Calculations on La-doped wurtzite GaN with La on 33.3% of cation sites ((0001) film at -3% biaxial strain, one quasi-random Ga32La16N48 cell) with LDA (remark: not checked against measurements) yield an open-circuit longitudinal sound velocity along the c axis of 5.93 km s⁻¹. With HSE06, we obtain for wurtzite GaN with Be on 12.5% of the cation sites and Hf on 12.5% of the cation sites (stress-free, one quasi-random Ga36Be6Hf6N48 cell) (remark: not checked against measurements) an open-circuit longitudinal sound velocity along the c axis of 6.94 km s⁻¹. Calculations on Be-doped wurtzite ZnO with Be on 8.33% of cation sites ((0001) film at -3% biaxial strain, one quasi-random Zn44Be4O48 cell) with GGA-PBEsol (remark: not checked against measurements) yield an open-circuit longitudinal sound velocity along the c axis of 7.10 km s⁻¹. With GGA-PBEsol, we obtain for Lu-doped wurtzite AlN with Lu on 33.3% of cation sites ((0001) film at -3% biaxial strain, one quasi-random Al32Lu16N48 cell) (remark: not checked against measurements) an open-circuit longitudinal sound velocity along the c axis of 6.78 km s⁻¹. With GGA-PBEsol, we obtain for wurtzite AlN with Ca on 8.33% of the cation sites and Si on 8.33% of the cation sites ((0001) film at +2% biaxial strain, one quasi-random Al40Ca4Si4N48 cell) (remark: not checked against measurements) an open-circuit longitudinal sound velocity along the c axis of 9.76 km s⁻¹. Calculations on Lu-doped wurtzite AlN with Lu on 33.3% of cation sites (stress-free, one quasi-random Al32Lu16N48 cell) with HSE06 yield an open-circuit longitudinal sound velocity along the c axis of 6.61 km s⁻¹. With r2SCAN+rVV10, we obtain for In-doped wurtzite AlN with In on 16.7% of cation sites ((0001) film at +3% biaxial strain, one quasi-random Al40In8N48 cell) (remark: not checked against measurements) an open-circuit longitudinal sound velocity along the c axis of 9.02 km s⁻¹. With GGA-PBEsol, we obtain for wurtzite-type Al₀.₇₅Sc₀.₂₅N containing Si at 12.5% of cation sites and charge-balancing cation vacancies at 4.17% of cation sites (stress-free, one quasi-random Al28Sc12Si6N48 cell) an open-circuit longitudinal sound velocity along the c axis of 8.98 km s⁻¹. With r2SCAN+rVV10, we obtain for Ca-Ti co-doped wurtzite AlN with 25% Ca and 25% Ti on the cation sites (stress-free, one quasi-random Al24Ca12Ti12N48 cell) an open-circuit longitudinal sound velocity along the c axis of 8.17 km s⁻¹. Calculations on In-doped wurtzite Ga₀.₇₅Sc₀.₂₅N with In on 16.7% of cation sites (stress-free, one quasi-random Ga28Sc12In8N48 cell) with GGA-PBEsol (remark: not checked against measurements) yield an open-circuit longitudinal sound velocity along the c axis of 6.76 km s⁻¹. With r²SCAN, we obtain for Ca-Zr co-doped wurtzite AlN with 16.7% Ca and 16.7% Zr on the cation sites ((0001) film at -3% biaxial strain, one quasi-random Al32Ca8Zr8N48 cell) (remark: not checked against measurements) an open-circuit longitudinal sound velocity along the c axis of 8.80 km s⁻¹. Calculations on Nd-doped wurtzite AlN with Nd on 8.33% of cation sites (stress-free, one quasi-random Al44Nd4N48 cell) with r2SCAN+rVV10 yield an open-circuit longitudinal sound velocity along the c axis of 9.76 km s⁻¹.